| compound | space group | system | theory | result |
|---|---|---|---|---|
| pristine TiN (100) facet | - | O atom (bonded to W, and to Ti of the surface) of intact adsorbed WOCl4, at a coverage of 0.86/nm² | r2SCAN+rVV10 | O–W bond length 1.79 Å; adsorbate–surface O–Ti bond length 2.03 Å; height z (z = 0 at the top heavy atom of the adsorbate-free surface) 2.0 Å |
| HfZrO4 | Pc | W on Hf's site next to interstitial O, polar orthorhombic phase, Hf and Zr in alternate (001) planes, charge 0, at a 3-fold site of O, C1 symmetry | r2SCAN | O-W bond distance at the defect site 1.822 Å; total spin moment m_spin 0 μ_B |